crystal, space group, system, theory, remark, smallest-magnitude principal value of the ²⁹Si hyperfine tensor [MHz], intermediate-magnitude principal value of the ²⁹Si hyperfine tensor [MHz], largest-magnitude principal component of A(²⁹Si) [MHz]
diamond cubic Si, Fd-3m, "Ag on Si's site, charge 0, spin 1/2, about Cs symmetry, nucleus: Si with 4 Si at 2.34 to 2.36 Å, 6.73 Å from the atom with the most spin, mean of 3 alike", HSE06, "not the lowest state that a search found; not HSE06's ground state; may be spin-contaminated; sensitive to the k-mesh; rough, as it's sensitive to the k-mesh; the isotropic part lacks core polarization", 14.2, 14.9, 26.5